r²SCAN gives V(O)-mediated F(O) diffusion in rock-salt MgO (q = +1) (remark: only the highest hops were relaxed with spin polarisation) a barrier to migration along, but not necessarily only along, [1 0 1] of 4.00 eV.